interstitial H near the interface of pseudomorphic Si0.5Ge0.5 on Si(001), 1.4 Å into the Si from interface 1, bonded to 2 Si at charge +1, bonded to 1 Si at charge -1 by HSE06 (remark: one site in one model) -> net spin moment (charge state -1) 0.00 μB, length of the H atom's shortest bond, to Si (charge state -1) 1.647 Å, intrinsic atomic orbital (IAO) charge of the H atom (charge state -1) -0.23 e